First-principles data

crystal	system	functional	remark	isotropic component of the ⁶⁹Ga hyperfine coupling tensor [MHz]	⁶⁹Ga principal HFCC (smallest in magnitude) [MHz]	principal value of A(⁶⁹Ga) with the second-largest magnitude [MHz]	principal ⁶⁹Ga hyperfine coupling constant of largest magnitude [MHz]
amorphous multicomponent oxide with In, Ga and Zn cations in a mole ratio of 4:2:3	Ga atom (neighbours O at 1.80, 1.83 and 1.93 Å; nearest metal Zn at 2.78 Å; 1.67 Å from the defect) with the most spin in its sphere at an O vacancy (charge +1; the missing O was bonded to 1 In, 1 Ga and 2 Zn; nearest metals Ga at 1.7 Å, Zn at 2.1 Å, Zn at 2.2 Å, In at 2.4 Å and Zn at 3.5 Å)	LAK on r2SCAN geometries	not checked against measurements; a learned potential made the glass; the isotropic part lacks core polarization; this form is never the stable one in HSE06	1823	1748	1752	1968
amorphous Ga-Zn mixed oxide with a molar Ga-to-Zn ratio of 1:2	Ga atom (neighbours O at 1.84, 1.84, 1.86 and 1.88 Å; nearest metal Zn at 2.75 Å; 4.42 Å from the defect) at an O vacancy (charge +1; the missing O was bonded to 4 Zn; nearest metals Zn at 1.7 Å, Zn at 2.1 Å, Zn at 2.1 Å, Zn at 2.6 Å and Zn at 3.2 Å)	LAK on r2SCAN geometries	not checked against measurements; a learned potential made the glass; the isotropic part lacks core polarization; this form is never the stable one in HSE06	111	106	107	121
a-InGaZnO$_{4}$ at a low density of 5.24 g/cm³	Ga atom (neighbours O at 1.82, 1.85 and 1.86 Å; nearest metal Zn at 3.05 Å; 3.14 Å from the defect) with the most spin in its sphere at an O vacancy (charge +1; the missing O was bonded to 2 In and 1 Ga; nearest metals In at 2.4 Å, In at 2.5 Å, Ga at 3.1 Å, Ga at 3.1 Å and In at 3.5 Å)	r²SCAN	not checked against measurements; a learned potential made the glass; this method's Ga and In couplings were 30 to 70% too small in two measured radicals; the isotropic part lacks core polarization; this form is never the stable one in HSE06	1933	1864	1867	2069
amorphous multicomponent oxide with In, Ga and Zn cations in a mole ratio of 1:2:1	Ga atom (neighbours O at 1.88, 1.91, 1.93, 1.99 and 1.99 Å; nearest metal In at 2.71 Å; 4.28 Å from the defect) at an O vacancy (charge +1; the missing O was bonded to 3 Ga; nearest metals Ga at 1.7 Å, Ga at 1.9 Å, Ga at 2.6 Å, Ga at 3.4 Å and Zn at 3.4 Å)	HSE06 on r2SCAN geometries	not checked against measurements; a learned potential made the glass; this method's Ga and In couplings were 30 to 70% too small in two measured radicals; the isotropic part lacks core polarization; this form is never the stable one in HSE06	22.2	20.5	20.8	25.4
amorphous Ga-Zn mixed oxide with a molar Ga-to-Zn ratio of 1:5	Ga atom (neighbours O at 1.80, 1.83, 1.84 and 1.89 Å; nearest metal Zn at 2.69 Å; 7.51 Å from the defect) at an O vacancy holding one H (charge 0; as H on metal; the missing O was bonded to 1 Ga and 3 Zn; nearest metals Ga at 1.7 Å, Zn at 2.2 Å, Zn at 2.3 Å, Zn at 2.7 Å and Zn at 3.3 Å)	r²SCAN	not checked against measurements; a learned potential made the glass; it may ionize in a larger cell; this method's Ga and In couplings were 30 to 70% too small in two measured radicals; the isotropic part lacks core polarization; this form is never the stable one in HSE06	53.5	51.5	51.7	57.4
amorphous In-Ga-Zn oxide (In:Ga:Zn = 1:3:2)	Ga atom (neighbours O at 1.83, 1.84, 1.85 and 1.87 Å; nearest metal Ga at 3.04 Å; 4.5 Å from the defect) at an O vacancy (charge +1; the missing O was bonded to 2 In and 1 Ga; nearest metals In at 1.6 Å, In at 2.3 Å, Ga at 2.8 Å, Zn at 3.3 Å and Ga at 3.4 Å)	LAK on r2SCAN geometries	not checked against measurements; a learned potential made the glass; the isotropic part lacks core polarization; this form is never the stable one in HSE06	49.1	46.5	46.8	54.0
amorphous In-Ga-Zn oxide (In:Ga:Zn = 1:4:1)	Ga atom (neighbours O at 1.83, 1.83, 1.84 and 1.87 Å; nearest metal Ga at 3.00 Å; 4.42 Å from the defect) at an O vacancy (charge +1; the missing O was bonded to 1 In and 2 Ga; nearest metals In at 1.2 Å, Ga at 2.6 Å, Ga at 3.1 Å, Ga at 3.3 Å and Zn at 3.4 Å)	LAK on r2SCAN geometries	not checked against measurements; a learned potential made the glass; the isotropic part lacks core polarization; this form is never the stable one in HSE06	26.7	25.3	25.6	29.0
amorphous Ga-Zn mixed oxide with a molar Ga-to-Zn ratio of 5:1	Ga atom (neighbours O at 1.80, 1.84, 1.89 and 1.91 Å; nearest metal Ga at 2.88 Å; 3.98 Å from the defect) at interstitial H (charge 0; as H on metal; nearest metals Zn at 1.9 Å, Ga at 1.9 Å, Ga at 2.2 Å, Ga at 2.9 Å and Zn at 2.9 Å)	r²SCAN	a learned potential made the glass; this method's Ga and In couplings were 30 to 70% too small in two measured radicals; the isotropic part lacks core polarization; this form is never the stable one in HSE06	36.6	31.6	32.0	46.3
amorphous Ga$_{2}$O$_{3}$	Ga atom (neighbours O at 1.85, 1.88, 1.90 and 1.96 Å; nearest metal Ga at 2.99 Å; 3.76 Å from the defect) at an O vacancy (charge +1; the missing O was bonded to 3 Ga; nearest metals Ga at 1.7 Å, Ga at 1.7 Å, Ga at 1.8 Å, Ga at 3.7 Å and Ga at 3.7 Å)	r²SCAN	not checked against measurements; a learned potential made the glass; this method's Ga and In couplings were 30 to 70% too small in two measured radicals; the isotropic part lacks core polarization; this form is never the stable one in HSE06	119	115	116	127
amorphous In-Ga mixed oxide with a molar In-to-Ga ratio of 1:2	Ga atom (neighbours O at 1.82, 1.87 and 1.90 Å; nearest metal Ga at 3.11 Å; 1.67 Å from the defect) with the most spin in its sphere at an O vacancy (charge +1; the missing O was bonded to 1 In and 2 Ga; nearest metals Ga at 1.7 Å, In at 2.1 Å, Ga at 2.5 Å, In at 3.1 Å and Ga at 3.6 Å)	LAK on r2SCAN geometries	not checked against measurements; a learned potential made the glass; the isotropic part lacks core polarization; this form is never the stable one in HSE06	1388	1326	1328	1510
amorphous In-Ga oxide (In:Ga = 1:5)	Ga atom (neighbours O at 1.84, 1.84, 1.86 and 1.89 Å; nearest metal Ga at 2.92 Å; 4.32 Å from the defect) at an O vacancy (charge +1; the missing O was bonded to 1 In and 2 Ga; nearest metals Ga at 1.8 Å, In at 2.0 Å, Ga at 2.5 Å, Ga at 3.4 Å and Ga at 3.5 Å)	HSE06 on r2SCAN geometries	not checked against measurements; a learned potential made the glass; this method's Ga and In couplings were 30 to 70% too small in two measured radicals; the isotropic part lacks core polarization	99.0	95.0	95.0	105
amorphous Ga-Zn mixed oxide with a molar Ga-to-Zn ratio of 1:1	Ga atom (neighbours O at 1.88, 1.88 and 1.89 Å; nearest metal Zn at 2.94 Å; 1.81 Å from the defect) with the most spin in its sphere at an O vacancy (charge +1; the missing O was bonded to 2 Ga and 1 Zn; nearest metals Ga at 1.8 Å, Zn at 2.5 Å, Ga at 2.7 Å, Zn at 3.6 Å and Ga at 3.7 Å)	LAK on r2SCAN geometries	not checked against measurements; a learned potential made the glass; the isotropic part lacks core polarization; this form is never the stable one in HSE06	3550	3466	3467	3715
amorphous multicomponent oxide with In, Ga and Zn cations in a mole ratio of 1:1:2	Ga atom (neighbours O at 1.84, 1.87, 1.88 and 1.92 Å; H at 1.96 Å; nearest metal Ga at 2.80 Å; 1.96 Å from the defect) at interstitial H (charge 0; as H on metal; nearest metals Zn at 1.7 Å, Ga at 2.0 Å, Zn at 2.3 Å, Ga at 2.5 Å and Ga at 3.4 Å)	r²SCAN	a learned potential made the glass; the structure isn't a minimum in HSE06; this method's Ga and In couplings were 30 to 70% too small in two measured radicals; the isotropic part lacks core polarization; this form is never the stable one in HSE06	-137	-124	-139	-147
amorphous multicomponent oxide with In, Ga and Zn cations in a mole ratio of 3:1:2	Ga atom (neighbours O at 1.81, 1.83, 1.86 and 1.94 Å; nearest metal In at 2.98 Å; 5.4 Å from the defect) at an O vacancy holding one H (charge 0; as H on metal; the missing O was bonded to 3 In; nearest metals In at 2.0 Å, In at 2.2 Å, In at 2.4 Å, Zn at 3.4 Å and Zn at 3.5 Å)	LAK on r2SCAN geometries	not checked against measurements; a learned potential made the glass; it may ionize in a larger cell; the isotropic part lacks core polarization; this form is never the stable one in HSE06	115	111	112	123
amorphous multicomponent oxide with In, Ga and Zn cations in a mole ratio of 4:1:1	Ga atom (neighbours O at 1.82, 1.83 and 1.88 Å; nearest metal Ga at 2.98 Å; 2.65 Å from the defect) with the most spin in its sphere at an O vacancy holding one H (charge 0; as H on metal; the missing O was bonded to 3 In and 1 Ga; nearest metals In at 2.1 Å, In at 2.4 Å, Ga at 2.6 Å, In at 3.0 Å and In at 3.0 Å)	LAK on r2SCAN geometries	not checked against measurements; a learned potential made the glass; the isotropic part lacks core polarization; this form is never the stable one in HSE06	1890	1809	1811	2050
amorphous multicomponent oxide with In, Ga and Zn cations in a mole ratio of 1:3:6	Ga atom (neighbours O at 1.79, 1.84 and 1.87 Å; nearest metal Ga at 2.62 Å; 2.55 Å from the defect) with the most spin in its sphere at an O vacancy (charge +1; the missing O was bonded to 1 Ga and 3 Zn; nearest metals Zn at 2.1 Å, Zn at 2.2 Å, Zn at 2.5 Å, Ga at 2.5 Å and Ga at 3.1 Å)	HSE06 on r2SCAN geometries	not checked against measurements; a learned potential made the glass; this method's Ga and In couplings were 30 to 70% too small in two measured radicals; the isotropic part lacks core polarization; this form is never the stable one in HSE06	1034	956	962	1183